fifth transition state in the aqueous oxidation of the In-P bond of In(OH)2(H2O)-PH2 (a cluster model of InP) by H2O2, 3 further explicit waters, etchant at 1 mol/L, multistep oxidation; at this point: In-P breaks; ωB97M-V/SMD//B3LYP-D4; In-P Wiberg bond order (bond to the leaving group) 0.18; intrinsic atomic orbital charge on the central In 1.53 e; intrinsic atomic orbital charge on the leaving P 0.59 e